compound & case & functional & net upward shift of the strontium atom 7.85 fs into the trajectory [Å] & net upward shift of the strontium atom 16.09 fs into the trajectory [Å] & net upward shift of the strontium atom 23.66 fs into the trajectory [Å] & net upward shift of the strontium atom 33.55 fs into the trajectory [Å] & net upward shift of the strontium atom 41.9 fs into the trajectory [Å] & net upward shift of the strontium atom 51.72 fs into the trajectory [Å] \\
\hline
bare tetragonal SrTiO3(001), TiO2-ended & recoil ejection of Sr from the surface, kick along the outward normal to the Sr atom, which has 12 Sr-O bonds to the surface and lies 1.85 Å below the highest atom, 1.21 nm² cell at 0 K, one trajectory after a recoil of 21.69 eV & r2SCAN molecular dynamics & 0.54 & 1.08 & 1.52 & 2.06 & 2.51 & 3.05 \\